Calculations on 2H-MoTe<sub>2</sub> (P63/mmc) doped on the Te site to Se/(Se + Te) = 6.25% (1.6×10²¹ cm⁻³) (layered bulk, neutral dopants in a periodic supercell, undoped r2SCAN+rVV10 lattice parameters, without SOC) with r²SCAN on r²SCAN+rVV10 geometries (remark: not checked against measurements) yield a ratio of free-carrier concentration in the host bands to dopant concentration of 0.00. With rev-vdW-DF2, we obtain for hydrogen loss from adsorbed HCHO (HCHO* → HCO* + H*) on the Ru(0001) slab carrying 1.9 preadsorbed C5H4Me groups per nm² (supercell area of 1.59 nm²) (remark: this method missed its lab check on clean surfaces' barriers; the clean surface's cell may differ in width) a transition-state energy relative to that on the clean surface, both referenced to the gas phase of -0.03 eV. With rev-vdW-DF2, we obtain for solid Cu2(C6H6F9O3P)4(O2CCF3)2 (C6H6F9O3P has SMILES FC(F)(F)COP(OCC(F)(F)F)OCC(F)(F)F) (ordered model of a disordered molecular solid, P21/c symmetry, primitive-cell Z = 2) (remark: this method missed its lab check on differences between like compounds; melting and decomposition are ignored; this method overstates metal-organics' vapor pressures, on average over tenfold; a very soft mode may overstate the entropy and pressure; this functional's sublimation energies depend on the pseudopotentials) a log10 of the 25 °C saturation vapor pressure in Pa of -9.0, a log10 of the 150 °C saturation vapor pressure in Pa of 0.1, a log10 of the 200 °C saturation vapor pressure in Pa of 2.4, a log10 of the 250 °C saturation vapor pressure in Pa of 4.3 and a temperature for a sublimation pressure of 1 Torr of 468 K. Calculations on the dissociation of adsorbed TiF<sub>4</sub> into adsorbed TiF<sub>3</sub> and F on Si/Ti-terminated C54 TiSi<sub>2</sub>(131) (a < b < c setting) with r²SCAN+rVV10//rev-vdW-DF2 (remark: the same calculation in rev-vdW-DF2 missed its lab check; the barrier may be too low, as DFT didn't follow the whole path) yield a reaction barrier measured from the adsorbed reactant of 0.36 eV and an E<sub>TS</sub> relative to the gas-phase reactant of -2.55 eV. Calculations on the reaction Sc(Me-amd)Cp2(g) + SiH3Cl(g) → ScSi(s) + 5/2 CpH(g) + 3/2 HCN(g) + 9/4 H2(g) + 1/4 N2(g) + HCl(g) (Me-amd: N,N'-dimethylacetamidinate) with RPBE//rev-vdW-DF2 (remark: this method missed its lab check, putting depositions too far uphill) yield a reaction energy (electronic) of 5.44 eV, a reaction free energy at 200 °C with each gas at 1 bar of 1.26 eV, a reaction free energy at 300 °C with each gas at 1 bar of 0.52 eV and a reaction free energy at 400 °C with each gas at 1 bar of -0.23 eV. Calculations on the gas-phase oxidative addition Mo(CH2CHCHCH2)2 + HI → MoH(CH2CHCHCH2)2I with ωB97X-D3(BJ) (remark: a species has a lower, rearranged form) yield a Hirshfeld charge on Mo in the product of 0.48 e. With HSE06 ΔSCF on r²SCAN+rVV10 geometries, we obtain for a surface Si atom (bonded to H and 2 Si, and to C of the adsorbate; 1.4 Å below the adsorbate-free surface's top heavy atom) beside reacted HCHO (inserted into a surface Si-Si bond) on Si(100)-(2×1), with one OH and one H on each dimer, and every OH on the same side of the row (coverage 0.85 per nm²) (remark: the surface is metastable, as it has a lower form; other products may be lower) a Si 2p3/2 binding energy (referenced to the vacuum level of the adsorbate-free surface, calibrated to one measured line) of 104.11 eV and a Si 2p3/2 core-level shift with respect to the substrate line of 0.43 eV. Calculations on the point defect Ta<sub>Hf</sub> in HfO<sub>2</sub> (Pca2<sub>1</sub>, no. 29) (charge -2, spin 1/2, about C1 symmetry, nucleus: Hf with 7 O at 2.07 to 2.21 Å, 3.51 Å from the atom with the most spin) with HSE06 (remark: hardly checked against measurements for such a metal; this charge is never the stable one; the electron may be partly the host's own; the isotropic part lacks core polarization) yield an isotropic component of the ¹⁷⁷Hf hyperfine tensor of 6.59 MHz and a ¹⁷⁷Hf anisotropic hyperfine parameter b (A∥ = a + 2b) of -0.27 MHz. Calculations on a Ga atom (bonded to 4 O; 3.19 Å from the defect) at interstitial H (charge -1; as a hydroxyl; nearest metals Ga at 2.4 Å, Ga at 2.4 Å, Ga at 2.5 Å, Ga at 3.0 Å and Ga at 3.2 Å) in Ga<sub>2</sub>O<sub>3</sub> with an amorphous structure with HSE06 on r²SCAN geometries (remark: such values missed their lab check; a learned potential made the glass; metals trap two of the electrons) yield a ⁷¹Ga C_Q of -15.9 MHz. Calculations on an O atom (bonded to 2 In and 1 Ga; to 3 In and 1 Ga without the defect; 3.47 Å from the defect) at an O vacancy holding one H (charge +1; as H on metal; the missing O was bonded to 2 In and 2 Zn; nearest metals Zn at 1.5 Å, In at 2.2 Å, In at 2.3 Å, Zn at 2.3 Å and Zn at 3.4 Å) in amorphous In-Ga-Zn oxide (In:Ga:Zn = 3:1:1) with HSE06 on r²SCAN geometries (remark: such values missed their lab check; a learned potential made the glass) yield a ¹⁷O quadrupolar coupling constant C_Q of 4.69 MHz. With RPBE-D3//r²SCAN+rVV10, we obtain for ZrCp(NMe2)3 adsorbed on Si0.5Ge0.5(100), with OH on each dimer's Si and H on its Ge, on alternate sides of the row (coverage 0.82 per nm², intact) (remark: not checked against measurements; one random arrangement of the alloy; at best metastable, as a reacted form is lower in r2SCAN+rVV10) an adsorption energy, defined as E(adsorbate/surface) − E(surface) − E(free adsorbate) of -0.73 eV. Calculations on Si dangling bond with two Si and one O back bonds near the Si(001)/HfSiO<sub>4</sub> interface (0.7 Å into the Si from interface 1, the upper (001) face of Si against HfSiO4, total charge +1, reaction: Si-H + H on an anion → bare Si + H2) with HISS (remark: one path at one site in one model; the reactants have a lower arrangement; the same calculation in HSE06 missed its lab check) yield an energy of the reaction's starting structure, taking an isolated uncharged dangling bond plus free H<sub>2</sub> plus a hole at the silicon valence-band top as zero of -1.06 eV. With DD-RSH-CAM, we obtain for the point defect C<sub>Si</sub> in alpha-Si<sub>3</sub>N<sub>4</sub> (substitutional on Wyckoff letter c (multiplicity 6), nitrogen coordination number 4, mean neighbour distance 1.74 Å) a displacement of C from the lattice site in charge state +1 of 0.63 angstrom. Calculations on a bilayer of WSiGeN4 (N-Si-N-W-N-Ge-N from the bottom) in AbBcBbA AbBcBbA stacking (bottom-up stacking notation, uppercase anions) with LDA (remark: not checked against measurements) yield an energy relative to AbBcBbA BcCaCcB stacking of 44.30 meV per unit cell, a vertical distance between the nearest atomic planes of adjacent layers of 3.608 angstrom and a potential step ΔV (upper minus lower vacuum) of -971.5 mV. With HSE06//r²SCAN+rVV10, we obtain for the reaction O(surface) + 2 HF(g) → 2 F(surface) + H2O(g) on fluorinated m-ZrO<sub>2</sub>(001) (7.5 bridging F nm⁻²) after exchange of 3.7 O nm⁻² for 2 F apiece (1.07 nm² supercell) (remark: not checked against measurements) an average reaction energy from zero to this coverage of -1.49 eV and an average reaction energy from 2.8 per nm² to this coverage of -1.41 eV. Calculations on the decomposition of MoOCl<sub>4</sub>* to MoCl<sub>4</sub>* + O* over silicon-terminated Mo<sub>3</sub>Si(110) with preadsorbed iodine (5.2 atoms/nm²) (supercell area of 1.35 nm²) with rev-vdW-DF2 (remark: the layer rearranges into a higher form than its reference, and a lower one may exist) yield a Mo-O bond length in the transition state (breaking bond) of 2.66 angstrom, an absolute value of the transition-state imaginary frequency, frozen slab of 180 cm^-1, a net Bader charge of the adsorbate at the transition state of -2.38 e and a ΔE<sub>ZPE</sub>‡ for the forward reaction of 0.00 eV. Calculations on the reaction OH(surface) + HBr(g) → Br(surface) + H2O(g) on GaN(0001) with every outermost Ga singly capped (OH:H<sub>2</sub>O = 3:1), following OH → Br ligand exchange at 5.7 nm⁻² (1.05 nm² supercell) with RPBE//r²SCAN+rVV10 (remark: not checked against measurements; a rebuilt layer, which a real surface needn't reach; the polar slab has an unscreened field; the starting surface has a lower form) yield an average reaction energy from zero to this coverage of -0.59 eV and an average reaction energy from 2.9 per nm² to this coverage of -0.53 eV. Calculations on the ligand transfer F* + BF2Cl → Cl* + BF3, which hands Cl to a top Zn atom (originally bonded to 4 F and 1 O) on fluorinated wurtzite ZnO(10-10), with 11.9 F per nm² (1.34 nm² cell) with r²SCAN+rVV10 (remark: this method missed its lab check on barriers; no saddle was found; the barrier from the intact adsorbed state is unknown; the surface is metastable, as it has a lower form) yield a barrier height measured from the initial state of the reaction path of 0.00 eV and an overall barrier height with desorption, max(E<sub>j</sub> − E<sub>i</sub>) for state j after state i of 0.99 eV. Calculations on a Zn atom (bonded to 3 O; to 4 O without the defect; 1.90 Å from the defect) at an O vacancy with one H 2.2 Å away (charge -1; as H on metal; the missing O was bonded to 4 Zn; the metals nearest to the vacant site are Zn at 1.6 Å, Zn at 1.6 Å, Zn at 1.9 Å, Zn at 2.3 Å and Zn at 3.4 Å) in amorphous In-Zn oxide (In:Zn = 1:5) with r²SCAN (remark: not checked against measurements; a learned potential made the glass; it may ionize in a larger cell; metals trap two of the electrons, and in HSE06 such forms are almost never as stable as charge +1; without the cell's charged background, about 0.2 eV higher per unit of positive charge; with the core hole its sign may differ) yield an initial-state contribution to the Zn 1s binding energy shift from the average over Zn atoms in the defect-free film of 0.40 eV and an initial-state ΔBE(Zn 1s) vs. the same atom without the defect of 0.30 eV. Calculations on an As vacancy with added NH near the interface of Al2O3 on cation-terminated In0.5Ga0.5As(001) (distance into In<sub>0.5</sub>Ga<sub>0.5</sub>As from interface 1: 2.0 Å (upper cation-terminated (001) face of In<sub>0.5</sub>Ga<sub>0.5</sub>As, Al<sub>2</sub>O<sub>3</sub> overlayer)) with TASK (remark: one site in one model; a metastable level in HSE06; the same calculation in HSE06 missed its lab check) yield a Fermi level position above the In<sub>0.5</sub>Ga<sub>0.5</sub>As VBM where the stable charge state changes between 0 and -1 of 0.57 eV. With r²SCAN+rVV10, we obtain for GaS monolayer, free-standing, with one top-side S point vacancy and one Ca atom (remark: not checked against measurements) a penetration barrier from above, relative to the landing site of 1.96 eV and an out-of-plane diffusion barrier across the sheet from the bottom side, from the landing site of 1.79 eV. With binary-encounter-Bethe (BEB) theory on G0W0 levels//ωB97X-D3(BJ), we obtain for gaseous CrCp2 (name: bis(cyclopentadienyl)chromium) (remark: not checked against measurements) a total electron impact ionisation cross-section at 50 eV of 28.1 Å², a total electron impact ionisation cross-section at 70 eV of 29.5 Å², a total electron impact ionisation cross-section at 100 eV of 28.6 Å², a total electron impact ionisation cross-section at 200 eV of 22.8 Å², a total electron impact ionisation cross-section at 500 eV of 13.5 Å² and a total electron impact ionisation cross-section at 1000 eV of 8.25 Å². Calculations on the point defect Al<sub>i</sub> in 4H-SiC (P6<sub>3</sub>mc, no. 186) (4H polytype, +1 charge state, defect concentration 1×10²⁰ cm⁻³, free-carrier scattering neglected) with PBEsol (partly with r²SCAN force constants) + T-matrix and Boltzmann transport (remark: the same calculation in r2SCAN missed its lab check on dopants that give free carriers; the defect's scattering is probably a little low; from a small supercell, whose images affect the defect strongly) yield an average inverse relaxation time for phonon-defect scattering at 2 THz of 0.48 ns⁻¹, an average inverse relaxation time for phonon-defect scattering at 3 THz of 3.6 ns⁻¹, an average inverse relaxation time for phonon-defect scattering at 4 THz of 34 ns⁻¹, an average inverse relaxation time for phonon-defect scattering at 6 THz of 74 ns⁻¹, an average inverse relaxation time for phonon-defect scattering at 8 THz of 150 ns⁻¹ and an average inverse relaxation time for phonon-defect scattering at 12 THz of 180 ns⁻¹. Calculations on an O atom (bonded to 2 In and 2 Zn; 3.80 Å from the defect) at interstitial H (charge -1; as a hydroxyl; nearest metals Zn at 2.3 Å, In at 2.5 Å, Zn at 2.5 Å, Zn at 2.7 Å and In at 3.0 Å) in a-InZnO (In:Zn = 1:1) with HSE06 on r²SCAN geometries (remark: such values missed their lab check; a learned potential made the glass; it may ionize in a larger cell; metals trap two of the electrons, and in HSE06 such forms are almost never as stable as charge +1; includes a lasting rearrangement of the glass) yield a ¹⁷O quadrupolar coupling constant C_Q of 2.26 MHz. With r²SCAN + T-matrix and Boltzmann transport, we obtain for the point defect Mg<sub>i</sub> in c-BN (electrically neutral, 1x10^20 defects/cc) (remark: this method missed its lab check) an average inverse relaxation time for phonon-defect scattering at 3 THz of 1.8 ns⁻¹, an average inverse relaxation time for phonon-defect scattering at 4 THz of 7.4 ns⁻¹, an average inverse relaxation time for phonon-defect scattering at 6 THz of 130 ns⁻¹, an average inverse relaxation time for phonon-defect scattering at 8 THz of 380 ns⁻¹, an average inverse relaxation time for phonon-defect scattering at 12 THz of 220 ns⁻¹ and an average inverse relaxation time for phonon-defect scattering at 16 THz of 240 ns⁻¹. Calculations on the point defect Ta<sub>Hf</sub> in ordered Hf<sub>0.5</sub>Zr<sub>0.5</sub>O<sub>2</sub> (Pc, no. 7) (overall spin moment 0 μB when the defect charge is -3, 1 μB when it is -4) with HSE06 (remark: from an extrapolated curve; such values missed their lab check) yield a structural relaxation energy of the q = -4 state from the atomic positions of the q = -3 state of 0.81 eV and a Huang-Rhys parameter for charge state -4, from the relaxed geometry of charge state -3 of 43. Calculations on Co at a Ru site of the [1-10] Σ9 (221) symmetric tilt grain boundary in RuAl with the CsCl structure (on the Ru site under the strongest compression, 1 solute/0.80 nm²) with r²SCAN (remark: not checked against measurements) yield a bulk-to-segregation-site energy difference for the solute, substitutional in bulk RuAl as reference (negative = exothermic segregation) of -0.08 eV. With rev-vdW-DF2, we obtain for an ordered monolayer of the phosphonic acid C11H25O3P (R-PO(OH)2 → RPO3H* + ½ H2, R = undecyl) on adsorbate-free Ir(111) surface (molecular coverage 4.49 nm⁻², 2 per periodic cell) (remark: this kind of calculation missed its lab check; such tilts were far too large) an average cant angle of the tails, measured from the surface normal of 36.5 deg. Calculations on gaseous SnMe3(NCO) (name: (isocyanato)trimethyltin) with G0W0@ωB97X-D3(BJ)//ωB97X-D3(BJ) yield a negative of the energy of occupied level 1 relative to vacuum, counted from the highest, degenerate levels grouped of 10.2 eV. With TASK, we obtain for near-interfacial O_i defect in an a-ZrO<sub>2</sub>/a-Al<sub>2</sub>O<sub>3</sub> stack (1.2 Å deep in amorphous Al<sub>2</sub>O<sub>3</sub> measured from interface 2, 0 state with 1 Al, 1 O and 1 Zr neighbours, -2 state with 2 Al and 1 Zr neighbours) (remark: one site in one model; shallow levels aren't counted; the defect moves or rebonds away from this site; its depth differs with its charge) a stable charge state q at E<sub>F</sub> = E<sub>V</sub> (amorphous ZrO<sub>2</sub>) of 0.00 e and a charge state of lowest formation energy at the conduction band minimum of amorphous ZrO<sub>2</sub> of -2 e. Calculations on the aqueous cleavage of the Si-H bond of SiH(NH2)2-H (a cluster model of hydrogen-rich nitride or polysilazane) by HF2⁻ (3 further explicit waters, etchant at 1 mol/L, associative path) with ωB97M-V/C-PCM//B3LYP-D4 (remark: this method missed its lab check; probably overstates the barrier, as another protonated group would leave first) yield a Gibbs free energy barrier at 25 °C (largest rise from the reactants or any preceding minimum) of 89.7 kJ/mol and a log₁₀(k<sub>TST</sub>/s⁻¹) per bond (25 °C, [etchant] = 1 M) of -2.9. With harmonic transition-state theory on r²SCAN+rVV10//rev-vdW-DF2, we obtain for SiCl<sub>4</sub>* ⟶ SiCl<sub>3</sub>* + Cl* on a 10.1 nm⁻² F-precovered, Si-terminated RhSi(011) surface (MnP type, b < a < c) (supercell area of 1.58 nm²) (remark: the same calculation in rev-vdW-DF2 missed its lab check on clean surfaces' barriers; the surface itself rearranges; the layer rearranges into a lower form than its reference; the layer has a lower arrangement that the search missed; the saddle has no imaginary mode on a rigid slab; counts from the reactant's rearranged layer; the top may be too high, as its layer is in a higher form than the reactant's; may include a further rebuilding of the surface; the saddle is mainly another motion than the bond's breaking; may be too fast, as any rise to the separated fragments isn't counted) a log10 of the forward rate constant in s⁻¹ at 200 °C of -12.1, a log10 of the forward rate constant in s⁻¹ at 300 °C of -7.9 and a log10 of the forward rate constant in s⁻¹ at 400 °C of -5.0.